First-principles data

We ran r²SCAN+rVV10 on K2SnO2 (P212121) and found that its volume is 21.1 Å³/atom.

When Y3PbC (Pm-3m) is calculated with r2SCAN meta-GGA, the volume is 23.6 Å³/atom.

When MgP2O6 (C2) is calculated with r2SCAN meta-GGA, the volume is 13.4 Å³/atom.

When MgRbAs (P4/nmm) is calculated with r2SCAN meta-GGA, the volume is 28.6 Å³/atom.

We ran r2SCAN meta-GGA on BaAcTl2 (P4/mmm) and found that its volume is 36.7 Å³/atom.

When Ti2K2O5 (C2/m) is calculated with r2SCAN meta-GGA, the volume is 15.6 Å³/atom.

We ran r²SCAN+rVV10 on SrGeP2Se6 (P2_1) and found that its volume is 26.0 Å³/atom.

We ran DFT (PBE) on Ga2NiCa3Ge3 (P-62m) and found that its volume is 20.8 Å³/atom.